Task: estimate the r2SCAN meta-GGA result for La3CoBi (No. 140).
Answer: lattice constant a 7.579 Å, lattice constant c 10.55 Å, density 7.506 g/cm³, mean distance to the nearest neighbour 2.765 Å and shortest distance between two atoms 2.475 Å

Q: What does vdW-DF-cx give for ordered YSc1.5Ga0.5N3(100) (No. 12) (slab thickness = 13.7 Å)?
A: The ionization energy is 2.79 eV.

Task: estimate the r2SCAN meta-GGA result for a neutral native Ir interstitial in Sr2IrPt3Al4 (No. 115) (supercell of 30 atoms) (remark: doubtful: a label or description may not fit the structure that was computed).
Answer: density of states within about 0.4 eV of the Fermi level 0.401 states/eV per atom

Q: What does mBEEF give for ordered Sc0.875Al0.125N (No. 166)?
A: The formation energy is -1.98 eV/atom.

Task: estimate the HSE06 hybrid DFT result for Ni5Ga6 (No. 12).
Answer: density of states within about 0.4 eV of the Fermi level 0.297 states/eV per atom

Task: estimate the PET-OMat-S (machine-learned potential) result for Sn incorporated on the Bi sublattice in Pt9In2Bi (No. 123) (1 in every 4 substituted).
Answer: substitution energy -1.36 eV

Task: estimate the r2SCAN meta-GGA result for a neutral Si monovacancy in ScMnRuSi2 (No. 119) (pure-element reservoirs, 25-atom supercell).
Answer: formation energy 3.29 eV

Q: What does r2SCAN+SOC give for Y incorporated on the La sublattice in LaAg2Al3 (No. 191) (1 in every 9 substituted)?
A: The density of states within about 0.4 eV of the Fermi level is 0.268 states/eV per atom.

Q: What does DFT (PBEsol) give for the (100) surface of VPt7 (I4/mmm) (9.7 Å film)?
A: The surface energy is 2.37 J/m2.

Q: What does MACE-MPA-0 (machine-learned potential) give for ordered Mg0.5Cd0.5S0.75Se0.25 (No. 38)?
A: The bulk modulus is 50 GPa.

Experimentally, Fe3O4 (Fd-3m) has a = 8.4 Å (approximate value).
Task: estimate the r2SCAN meta-GGA result for magnetite (Fe3O4) (No. 227).
Answer: lattice constant a 8.451 Å

Task: estimate the OFR2 result for a neutral Ti monovacancy (next to 3 C and 3 N) in Ti3Cr2C2N3 (No. 166) (supercell of 40 atoms).
Answer: density of states within about 0.4 eV of the Fermi level 0.432 states/eV per atom, spin polarisation near the Fermi level 40.98 %, net spin moment of the cell 18.29 μB and largest spin moment on one atom 2.402 μB

Q: What does DFT (PBEsol) give for Au7Ag3Sn2 (P2/m)?
A: The density of states within about 0.4 eV of the Fermi level is 0.362 states/eV per atom.

Q: What does HSE06 hybrid DFT give for Mg incorporated on the Mn sublattice in MnPt7 (No. 139) (1 in every 4 substituted)?
A: The density of states within about 0.4 eV of the Fermi level is 0.634 states/eV per atom, the spin polarisation near the Fermi level is -22.56 % and the largest spin moment on one atom is 4.500 μB.

Task: estimate the r2SCAN meta-GGA result for a neutral H interstitial in LaPdIn4Ga2 (No. 123) (supercell of 32 atoms).
Answer: density of states within about 0.4 eV of the Fermi level 0.285 states/eV per atom

Q: What does r2SCAN+rVV10 give for Ag2MnCr2S6(010) (No. 12) (slab thickness = 10.2 Å)?
A: The largest spin moment on one atom is 3.298 μB.

Task: estimate the r2SCAN+rVV10 result for Cu incorporated on the Rh sublattice (site 1 of 2) in Rh3Co13 (No. 187) (1 in every 9 substituted).
Answer: density of states within about 0.4 eV of the Fermi level 0.816 states/eV per atom, spin polarisation near the Fermi level -64.81 %, net spin moment of the cell 80.49 μB and largest spin moment on one atom 2.061 μB

Task: estimate the r2SCAN meta-GGA result for Mn incorporated on the As sublattice in CdAs2 (No. 98) (1 in every 16 substituted).
Answer: lattice constant c 4.662 Å, mean distance from the doped site to its 4 nearest neighbours 2.650 Å and change in volume per atom 0.069 %

Task: estimate the PBEsol+DMFT result for Co7Cu (No. 166).
Answer: largest lasting moment of a d shell in the paramagnet 0.810 μB and largest instantaneous moment of a d shell 1.622 μB

Q: What does DFT (PBEsol) give for a neutral Cr monovacancy (14-fold site) in Cr8Rh (No. 139) (27-atom host supercell, Rh-rich regime)?
A: The formation energy is 2.63 eV.

Q: What does HSE06 hybrid DFT give for a two-dimensional structure of PdTeI2?
A: The ionization energy is 6.22 eV.

Task: estimate the HSE06 hybrid DFT result for TiRhP (No. 216).
Answer: longitudinal speed of sound in a polycrystal 6.654 km/s, transverse speed of sound in a polycrystal 3.274 km/s and elastic Debye temperature 440.0 K

Task: estimate the HSE06 hybrid DFT result for Nb2Co2In(100) (No. 127) (slab thickness = 14.0 Å).
Answer: calculated band gap 0.00 eV

Q: What does rMS-RPBEl give for Bi incorporated on the Ta sublattice in L12 TaIr3 (No. 221) (1 in every 8 substituted)?
A: The density of states within about 0.4 eV of the Fermi level is 0.440 states/eV per atom.

Q: What does r2SCAN meta-GGA give for Cd incorporated on the Al sublattice (4-fold site) in theta-Al2O3 (1 in every 16 substituted)?
A: The lattice constant a is 11.89 Å, the lattice constant b is 2.940 Å, the lattice constant c is 5.707 Å, the mean distance from the doped site to its 4 nearest neighbours is 2.056 Å and the change in volume per atom is 3.158 %.

Task: estimate the sX-LDA result for the (11-20) surface of RbAlSbH (R3m) (17.5 Å film).
Answer: electron affinity 2.46 eV

Q: What does r2SCAN+D3(BJ) give for a two-dimensional structure of ordered LaSe0.5S0.5Te2 (No. 38) (1L) (remark: doubtful)?
A: The cleavage energy is 0.50 J/m2.

Task: estimate the r2SCAN meta-GGA result for the (100) surface of LaCo2AsN (Cmcm) (3.7 Å film).
Answer: surface energy 1.36 J/m2

Task: estimate the DFT (PBEsol) result for Mg3WRh4(100) (No. 139) (slab thickness = 4.3 Å).
Answer: work function 4.00 eV

Q: What does r2SCAN meta-GGA give for HfPt5Al (No. 123)?
A: The lattice constant a is 3.995 Å and the lattice constant c is 7.076 Å.

Task: estimate the DFT (PBEsol) result for In3AsSSe2 (No. 31).
Answer: shear modulus (Hill average) 12.54 GPa, Young's modulus (Hill average) 32.17 GPa, Poisson's ratio (Hill average) 0.283, longitudinal speed of sound in a polycrystal 2.850 km/s, transverse speed of sound in a polycrystal 1.567 km/s and elastic Debye temperature 170.6 K

Task: estimate the r2SCAN meta-GGA result for Nb4CrN5(110) (No. 87) (slab thickness = 9.7 Å).
Answer: surface energy 2.08 J/m2